Computed values

a free-standing (11-20) film of 10 cation layers cut from wurtzite (P63mc) ZnO, with 4 H2O taken up on each face per 29 Å² cell | PBEsol on r²SCAN+rVV10 geometries (remark: not checked against measurements) | relative energy (bulk P63mc wurtzite plus free H2O at 0 K set to zero) -169.6 meV per cation